First-principles data

orthorhombic Ag₂HgGeSe₄ (space group Pmn2₁), biaxial ε∥ = +2%, (001) plane | PET-OMat-S (machine-learned potential) | E_strained − E_unstrained 4.852 meV atom⁻¹ | average in-plane normal stress (+ tensile, − compressive) 1.400 GPa
MoRh3Al2 (space group P4/mmm), +1.5% uniaxial strain along [001], other dimensions held | r2SCAN | E_strained − E_unstrained 3.493 meV atom⁻¹ | applied uniaxial stress (σ > 0 for tension) 5.101 GPa
Ni5In3 (space group Cmmm), -0.8% biaxial strain in the (010) plane | SevenNet-l3i5 (machine-learned potential) | E_strained − E_unstrained 0.867 meV atom⁻¹ | average in-plane normal stress (+ tensile, − compressive) -1.213 GPa
orthorhombic PbMgSn₃Se₂Te₃ (space group Amm2), +1% biaxial strain parallel to (001), zero out-of-plane strain | r2SCAN (remark: doubtful) | E_strained − E_unstrained 2.132 meV atom⁻¹
triclinic C₇H₇ClO₄ (space group P-1), biaxial ε∥ = +4.5%, (010) plane | rVV10 | E_strained − E_unstrained 2.161 meV atom⁻¹ | average in-plane normal stress (+ tensile, − compressive) 0.667 GPa
NiRhPdGa (space group F-43m), -2% biaxial strain in the (001) plane | PET-OMat-S (machine-learned potential) | E_strained − E_unstrained 0.879 meV atom⁻¹ | average in-plane normal stress (+ tensile, − compressive) -0.327 GPa
monoclinic Nb₂TaSiGe₅ (space group C2), biaxial ε∥ = -2.4%, (001) plane | PET-OMat-S (machine-learned potential) | E_strained − E_unstrained 16.69 meV atom⁻¹ | average in-plane normal stress (+ tensile, − compressive) -7.223 GPa
Nb11Ru (space group Immm), +1.5% uniaxial strain along [010] | MACE-MPA-0 (machine-learned potential) | E_strained − E_unstrained 2.892 meV atom⁻¹ | applied uniaxial stress (σ > 0 for tension) 3.468 GPa
trigonal InGa₃Sb₂As₂ (space group P3m1), +2.4% uniaxial deformation along [1-100] | PBEsol | E_strained − E_unstrained 3.681 meV atom⁻¹ | applied uniaxial stress (σ > 0 for tension) 1.811 GPa
Ta2Co (space group I4/mcm), -1% biaxial strain in the (110) plane | PET-MAD-S 1.6 (machine-learned potential) | E_strained − E_unstrained 2.550 meV atom⁻¹ | average in-plane normal stress (+ tensile, − compressive) -2.765 GPa
rhombohedral NaLi₃Au₄Br₈ (space group R-3m), biaxial ε∥ = -1.2%, (0001) plane | PBEsol | E_strained − E_unstrained 0.578 meV atom⁻¹ | average in-plane normal stress (+ tensile, − compressive) -0.247 GPa
orthorhombic IrSiP (space group Pmn2₁), biaxial ε∥ = +0.75%, (010) plane | r2SCAN | E_strained − E_unstrained 1.920 meV atom⁻¹ | average in-plane normal stress (+ tensile, − compressive) 2.715 GPa
triclinic C₆H₂B₂Cl₂Se₄ (space group P-1), biaxial ε∥ = -3%, (001) plane | PET-OMAD-S+D3(BJ) (machine-learned potential) | E_strained − E_unstrained 1.628 meV atom⁻¹ | average in-plane normal stress (+ tensile, − compressive) -0.395 GPa
D0a NbNi₃, -2% uniaxial deformation along [100] | PET-OMAD-S (machine-learned potential) | E_strained − E_unstrained 4.244 meV atom⁻¹ | applied uniaxial stress (σ > 0 for tension) -5.750 GPa
monoclinic Pb₂SiGe₂ (space group Cm), +2% uniaxial deformation along [100] | PBEsol | E_strained − E_unstrained 2.380 meV atom⁻¹ | applied uniaxial stress (σ > 0 for tension) 1.341 GPa
hexagonal Zr₅Sb₄ (space group P6₃/mcm), biaxial ε∥ = -2%, (11-20) plane | r2SCAN (remark: doubtful) | E_strained − E_unstrained 11.18 meV atom⁻¹
scheelite-type BaWO₄ (space group I4₁/a), -3.6% [001] uniaxial strain, lateral dimensions fixed | r2SCAN | E_strained − E_unstrained 6.868 meV atom⁻¹ | applied uniaxial stress (σ > 0 for tension) -3.289 GPa
Mg4SiGeO8 (space group F-43m), -0.75% biaxial strain in the (001) plane | rigid-ion Morse (force field) | E_strained − E_unstrained 1.021 meV atom⁻¹ | average in-plane normal stress (+ tensile, − compressive) -2.204 GPa
orthorhombic In₃Al₂B₃P₈ (space group P222), biaxial ε∥ = +2%, (010) plane | PET-OMAD-S+D3(BJ) (machine-learned potential) | E_strained − E_unstrained 6.167 meV atom⁻¹ | average in-plane normal stress (+ tensile, − compressive) 2.687 GPa
Cu2HgSiSeTe3 (space group Cm), +1% biaxial strain in the (100) plane | r2SCAN | E_strained − E_unstrained 1.784 meV atom⁻¹ | average in-plane normal stress (+ tensile, − compressive) 1.126 GPa
trigonal Zr₂Ni₄GaSb (space group P-3m1), +2% [1-100] uniaxial strain, lateral dimensions fixed | MACE-MPA-0 (machine-learned potential) | E_strained − E_unstrained 4.713 meV atom⁻¹ | applied uniaxial stress (σ > 0 for tension) 4.800 GPa
orthorhombic Sc₂Te₃ (space group Fddd), strained +1.2% in shear between [100] and [001] | PBEsol | E_strained − E_unstrained 0.387 meV atom⁻¹ | shearing stress (τ) 0.367 GPa
Al5Sb3Te3 (space group Pmm2), +1.5% biaxial strain in the (001) plane, other dimensions held | PBEsol | E_strained − E_unstrained 3.722 meV atom⁻¹ | average in-plane normal stress (+ tensile, − compressive) 1.269 GPa
trigonal Mg₃Pd₄Ga₂ (space group P-3m1), biaxial ε∥ = +1.2%, (0001) plane | SOGGA (remark: doubtful) | E_strained − E_unstrained 3.370 meV atom⁻¹